Crystal & System & Theory & Remark & Result \\
\hline
the aqueous cleavage of the Si-N bond of Si(NH2)2F-NHSiH3 (a cluster model of silicon nitride) by acetic acid & 3 further explicit waters, etchant at 1 mol/L, an alternative to the lowest path found, associative path & PBE0-D3(BJ)/SMD//B3LYP-D4 & this method missed its lab check; ωB97M-V's Si-N barriers are far below those from measured etch rates & Gibbs energy barrier at 25 °C (largest rise from the reactants or any minimum reached first) 50.7 kJ/mol \\
the aqueous cleavage of the In-O bond of InF2(H2O)-OIn(OH)2(H2O) (a cluster model of In2O3) by water & 3 further explicit waters, in pure water, hydrolysis & PBE0-D3(BJ)/SMD//B3LYP-D4 & this method missed its lab check; the metal has fewer neighbors than in many solids, so may react far more easily than its film; the metal may hold too few waters; ωB97M-V's barriers on metals are below measured ones; forms with a further bridge, which can be much lower, were left out & Gibbs energy barrier at 25 °C (largest rise from the reactants or any minimum reached first) 43.6 kJ/mol; log10 of the Eyring rate per bond in s⁻¹ (25 °C, in pure water) 5.2 \\
oxidation of the Ge–H bond in the SiGe cluster model Ge(SiH3)F2–H by HO2⁻ in water & reactants plus 3 explicit H2O, etchant conc. 1 M, multistep oxidative route & ωB97M-V/SMD//B3LYP-D4 & this method missed its lab check; probably too high, as this functional overestimates saddles with a long O-O bond; ωB97M-V's barriers for Ge and SiGe are far above those from measured etch rates & Gibbs energy barrier at 25 °C (largest rise from the reactants or any minimum reached first, even off the path) 125.9 kJ/mol; log10 of the Eyring rate per bond in s⁻¹ (25 °C, 1 mol/L of etchant) -9.3; log10 of the second-order Eyring rate constant per bond in L mol⁻¹ s⁻¹ (25 °C, dilute limit) -1.7 \\
Si–O bond cleavage by aqueous HF2⁻ in the low-k organosilicate cluster model Si(CH3)2(OH)-OSi(OH)3 & 3 additional explicit water molecules, 1 M etchant, direct pathway without adduct formation & LC-ωPBE-D3(BJ)/SMD//B3LYP-D4 & this method missed its lab check; a lower path may exist & Gibbs energy barrier at 25 °C (largest rise from the reactants or any minimum reached first) 89.0 kJ/mol; log10 of the Eyring rate per bond in s⁻¹ (25 °C, 1 mol/L of etchant) -2.8 \\
aqueous hydrolysis of the Si-N bond of Si(NH2)2F-NHSiH3 (Si3N4 cluster model) assisted by F⁻ & 1 M etchant, 3 more waters treated explicitly, associative channel & LC-ωPBE-D3(BJ)/SMD//B3LYP-D4 & this method missed its lab check; probably overstates the barrier, as another protonated group would leave first; ωB97M-V's Si-N barriers are far below those from measured etch rates & Gibbs energy barrier at 25 °C (largest rise from the reactants or any minimum reached first) 65.6 kJ/mol; log10 of the Eyring rate per bond in s⁻¹ (25 °C, 1 mol/L of etchant) 1.3 \\
water attack on SiCl3-Cl with Si–Cl bond rupture in aqueous media & +3 explicit H2O, pure H2O, associative, not the lowest path found & PBE0-D3(BJ)/SMD//B3LYP-D4 & this method missed its lab check & Gibbs energy barrier at 25 °C (largest rise from the reactants or any minimum reached first) 51.3 kJ/mol \\
HF-induced splitting of NbO(OH)2-ONbO(OH)2 (Nb2O5 model cluster) at its Nb–O bond under aqueous conditions & 3 additional explicit water molecules, 1 M etchant, alternative to the lowest pathway found, incoming group binds to the metal first & ωB97M-V/SMD//B3LYP-D4 & this method missed its lab check; rough, as a constrained structure stands in for a saddle; the metal has fewer neighbors than in many solids, so may react far more easily than its film; the metal may hold too few waters; ωB97M-V's barriers on metals are below measured ones; forms with a further bridge, which can be much lower, were left out & Gibbs energy barrier at 25 °C (largest rise from the reactants or any minimum reached first) 80.8 kJ/mol \\
aqueous cleavage of the Hf-N bond of Hf(NH2)3-NHHf(NH2)3 (a cluster model of a nitrogen-rich nitride of Hf) by water & 3 extra explicit H2O, pure water, hydrolysis reaction & r²SCAN-D4/SMD//B3LYP-D4 & this method missed its lab check; the metal has fewer neighbors than in many solids, so may react far more easily than its film; the metal may hold too few waters; ωB97M-V's barriers on metals are below measured ones; forms with a further bridge, which can be much lower, were left out & Gibbs energy barrier at 25 °C (largest rise from the reactants or any minimum reached first) 44.2 kJ/mol; log10 of the Eyring rate per bond in s⁻¹ (25 °C, in pure water) 5.1 \\
aqueous cleavage of the Sn-O bond of Sn(OH)3-OSn(OH)2CH3 (a cluster model of a tin-oxo resist) by HF2⁻ & 3 additional explicit waters, etchant concentration 1 mol/L, via initial coordination of the entering group to the metal & LC-ωPBE-D3(BJ)/SMD//B3LYP-D4 & this method missed its lab check; another path, with a much lower barrier, may be taken instead; the metal has fewer neighbors than in many solids, so may react far more easily than its film; the metal may hold too few waters; ωB97M-V's barriers on metals are below measured ones; forms with a further bridge, which can be much lower, were left out & Gibbs energy barrier at 25 °C (largest rise from the reactants or any minimum reached first) 39.1 kJ/mol; log10 of the Eyring rate per bond in s⁻¹ (25 °C, 1 mol/L of etchant) 5.9 \\
Si-C bond scission in SiF3-CH3 (low-k SiCOH cluster model) by aqueous F⁻ in the presence of NH4⁺ & 3 extra explicit H2O, [preassociated etchant] = 1 M, associative mechanism & LC-ωPBE-D3(BJ)/SMD//B3LYP-D4 & this method missed its lab check & Gibbs energy barrier at 25 °C (largest rise from the reactants or any minimum reached first) 126.1 kJ/mol; log10 of the Eyring rate per bond in s⁻¹ (25 °C, 1 mol/L of preassociated etchant) -9.3 \\
aqueous oxidation of the Si-H bond of Si(SiH3)(PH2)(OH)-H (a cluster model of silicon with phosphorus) by H2O2 & 3 additional explicit waters, etchant concentration 1 mol L⁻¹, via a stepwise oxidation mechanism, not the lowest route located & r²SCAN-D4/SMD//B3LYP-D4 & this method missed its lab check & Gibbs energy barrier at 25 °C (largest rise from the reactants or any minimum reached first) 70.0 kJ/mol \\
the aqueous cleavage of the Si-O bond of Si(OH)-O at a corner of the prism Si6O9, on the edge between its two triangles, whose other corners bear H (a cluster model of SiO2) by OH⁻ & 3 further explicit waters, etchant at 1 mol/L, associative path & PBE0-D3(BJ)/SMD//B3LYP-D4 & this method missed its lab check & Gibbs energy barrier at 25 °C (largest rise from the reactants or any minimum reached first) 69.8 kJ/mol; log10 of the Eyring rate per bond in s⁻¹ (25 °C, 1 mol/L of etchant) 0.6 \\
aqueous cleavage of the Si-Cl bond of Si(OSiH3)3-Cl (a cluster model of SiO2 with leftover Cl) by F⁻ & 1 M etchant, 3 more waters treated explicitly, associative channel & ωB97M-V/C-PCM//B3LYP-D4 & this method missed its lab check; rough, as its top isn't a saddle & Gibbs energy barrier at 25 °C (largest rise from the reactants or any minimum reached first) 49.6 kJ/mol; log10 of the Eyring rate per bond in s⁻¹ (25 °C, 1 mol/L of etchant) 4.1 \\
aqueous cleavage of the Si-Si bond of SiH2(OH)-SiH2PH2 (a cluster model of phosphorus-doped silicon) by F⁻ & 1 M etchant, 3 more waters treated explicitly, associative channel & DLPNO-CCSD(T)/CBS//B3LYP-D4 plus ωB97M-V/SMD solvation & this method missed its lab check & Gibbs energy barrier at 25 °C (largest rise from the reactants or any minimum reached first) 57.4 kJ/mol; log10 of the Eyring rate per bond in s⁻¹ (25 °C, 1 mol/L of etchant) 2.7 \\
aqueous cleavage of the Si-O bond of SiF2-O in the ring SiF2O(SiH2O)4 (a cluster model of SiO2) by water & +3 explicit H2O, pure H2O, associative, not the lowest path found & r²SCAN-D4/SMD//B3LYP-D4 & this method missed its lab check & Gibbs energy barrier at 25 °C (largest rise from the reactants or any minimum reached first) 33.9 kJ/mol \\
aqueous cleavage of the Al-O bond of [Al(OH)3-OSi(OH)3]⁻ (a cluster model of a silicate of Al) by H2O2 (keeping its O-O bond) & 3 additional explicit water molecules, 1 M etchant, alternative to the lowest pathway found, incoming group binds to the metal first & ωB97M-V/SMD//B3LYP-D4 & this method missed its lab check; the metal has fewer neighbors than in many solids, so may react far more easily than its film; the metal may hold too few waters; ωB97M-V's barriers on metals are below measured ones; forms with a further bridge, which can be much lower, were left out & Gibbs energy barrier at 25 °C (largest rise from the reactants or any minimum reached first) 83.3 kJ/mol \\